Computed values

Formula, Method, Remark, "Standard deviation over sites of the filled Kohn-Sham defect level (charge -1, as a hydroxyl beside two trapped electrons) [eV]"
interstitial H in amorphous In-Ga-Zn oxide (In:Ga:Zn = 4:2:3), HSE06 (relaxed in HSE06), "a learned potential made the glass; not checked against measurements; leaves out levels buried in the valence band; some of its traps are shallow in r2SCAN, and may ionise in a larger cell", 0.35
interstitial H in amorphous In2O3, HSE06 (relaxed in HSE06), "a learned potential made the glass; not checked against measurements; leaves out levels buried in the valence band; some of its traps are shallow in r2SCAN, and may ionise in a larger cell", 0.24